First-principles data

hexagonal AlN(0001)A/antifluorite Li2O(111) interface, coincidence cell 2 by r²SCAN+rVV10 with HSE06 band edges -> valence band lineup (AlN measured from Li2O) 1.15 eV, conduction band lineup (AlN measured from Li2O) 0.129 eV
cubic ScF3(110)/orthorhombic P2O5(100) interface by r²SCAN+rVV10 with HSE06 band edges -> valence band lineup (ScF3 measured from P2O5) -0.621 eV, conduction band lineup (ScF3 measured from P2O5) 0.565 eV
cubic CaF2(111)/orthorhombic Rb2S3(110) interface by r²SCAN+rVV10 with HSE06 band edges -> valence band lineup (CaF2 measured from Rb2S3) -5.40 eV, conduction band lineup (CaF2 measured from Rb2S3) 1.70 eV
P4/nmm BiOBr(001) on P-421m BaTe3(001) by r²SCAN+rVV10 with HSE06 band edges -> valence band lineup (BiOBr measured from BaTe3) -1.51 eV, conduction band lineup (BiOBr measured from BaTe3) -0.101 eV
orthorhombic CaBr2(100)/hexagonal CdSe(10-10) interface by r²SCAN+rVV10 with HSE06 band edges -> valence band lineup (CaBr2 measured from CdSe) -1.43 eV, conduction band lineup (CaBr2 measured from CdSe) 3.00 eV
cubic NaCl(100)/tetragonal Rb2HgO2(001) interface by r²SCAN+rVV10 with HSE06 band edges -> valence band lineup (NaCl measured from Rb2HgO2) -2.73 eV, conduction band lineup (NaCl measured from Rb2HgO2) 0.559 eV
cubic CaF2(110)/tetragonal Ba2OTe(001) interface by r²SCAN+rVV10 with HSE06 band edges -> valence band lineup (CaF2 measured from Ba2OTe) -5.05 eV, conduction band lineup (CaF2 measured from Ba2OTe) 2.03 eV
C2/m Sc2Si2O7(110) on R-3c Ba3W2O9(11-23) by r²SCAN+rVV10 with HSE06 band edges -> valence band lineup (Sc2Si2O7 measured from Ba3W2O9) -0.489 eV, conduction band lineup (Sc2Si2O7 measured from Ba3W2O9) 0.974 eV
ε-GaSe(0001)/trigonal HfSe2(0001) interface by r²SCAN+rVV10 with HSE06 band edges -> valence band lineup (GaSe measured from HfSe2) 0.402 eV, conduction band lineup (GaSe measured from HfSe2) 1.18 eV
cubic NaBr(100)/trigonal Te(10-10) interface by r²SCAN+rVV10 with HSE06 band edges -> valence band lineup (NaBr measured from Te) -2.25 eV, conduction band lineup (NaBr measured from Te) 2.67 eV
Pm-3m KMgF3(100) on F-43m BN(100) by r²SCAN+rVV10 with HSE06 band edges -> valence band lineup (KMgF3 measured from BN) -4.87 eV, conduction band lineup (KMgF3 measured from BN) -0.861 eV
hexagonal CdSe(11-20)/trirutile MgSb2O6(001) interface by r²SCAN+rVV10 with HSE06 band edges -> valence band lineup (CdSe measured from MgSb2O6) 1.71 eV, conduction band lineup (CdSe measured from MgSb2O6) -0.105 eV
monoclinic Bi2O3(010)/monoclinic Nb2O5(100) interface by r²SCAN+rVV10 with HSE06 band edges -> valence band lineup (Bi2O3 measured from Nb2O5) 0.977 eV, conduction band lineup (Bi2O3 measured from Nb2O5) -0.0692 eV
cubic CaF2(110)/tetragonal PbTiO3(100) interface by r²SCAN+rVV10 with HSE06 band edges -> valence band lineup (CaF2 measured from PbTiO3) -3.62 eV, conduction band lineup (CaF2 measured from PbTiO3) 3.02 eV
tetragonal FeGa3(101)/orthorhombic LaYO3(001) interface by r²SCAN+rVV10 with HSE06 band edges -> valence band lineup (FeGa3 measured from LaYO3) 3.07 eV, conduction band lineup (FeGa3 measured from LaYO3) -2.37 eV
Pnma La2TiO5(100) on Fm-3m NaCl(100) by r²SCAN+rVV10 with HSE06 band edges -> valence band lineup (La2TiO5 measured from NaCl) 1.40 eV, conduction band lineup (La2TiO5 measured from NaCl) -0.188 eV